Computed values

When gaseous Cu(thd) (name: (2,2,6,6-tetramethyl-3,5-heptanedionato)copper) is calculated with binary-encounter-Bethe (BEB) theory on Hartree-Fock orbitals with an ωB97M-V threshold (remark: not checked against measurements; its ionization threshold is unsure; Hartree-Fock's electronic state may differ from DFT's), the Maxwellian electron-impact ionization rate coefficient at Te = 2 eV is 6.5e-16 m³/s, the Maxwellian electron-impact ionization rate coefficient at Te = 3 eV is 4.7e-15 m³/s, the Maxwellian electron-impact ionization rate coefficient at Te = 5 eV is 3.1e-14 m³/s and the Maxwellian electron-impact ionization rate coefficient at Te = 10 eV is 1.8e-13 m³/s.

When gaseous ReF2 (name: rhenium difluoride) is calculated with binary-encounter-Bethe (BEB) theory on Hartree-Fock orbitals with an ωB97M-V threshold (remark: not checked against measurements; Hartree-Fock's electronic state may differ from DFT's), the Maxwellian electron-impact ionization rate coefficient at Te = 2 eV is 1e-16 m³/s, the Maxwellian electron-impact ionization rate coefficient at Te = 3 eV is 9.1e-16 m³/s, the Maxwellian electron-impact ionization rate coefficient at Te = 5 eV is 6.6e-15 m³/s and the Maxwellian electron-impact ionization rate coefficient at Te = 10 eV is 3.8e-14 m³/s.

When gaseous SiFCl (name: chlorofluorosilylene) is calculated with binary-encounter-Bethe (BEB) theory on Hartree-Fock orbitals with an ωB97M-V threshold (remark: not checked against measurements), the Maxwellian electron-impact ionization rate coefficient at Te = 2 eV is 1.4e-16 m³/s, the Maxwellian electron-impact ionization rate coefficient at Te = 3 eV is 1.2e-15 m³/s, the Maxwellian electron-impact ionization rate coefficient at Te = 5 eV is 8.6e-15 m³/s and the Maxwellian electron-impact ionization rate coefficient at Te = 10 eV is 4.6e-14 m³/s.

We ran binary-encounter-Bethe (BEB) theory on Hartree-Fock orbitals with an ωB97M-V threshold on gaseous PtF3 (name: platinum trifluoride) (remark: not checked against measurements; Hartree-Fock's electronic state may differ from DFT's) and found that its Maxwellian electron-impact ionization rate coefficient at Te = 2 eV is 2e-17 m³/s, its Maxwellian electron-impact ionization rate coefficient at Te = 3 eV is 3.2e-16 m³/s, its Maxwellian electron-impact ionization rate coefficient at Te = 5 eV is 3.6e-15 m³/s and its Maxwellian electron-impact ionization rate coefficient at Te = 10 eV is 3e-14 m³/s.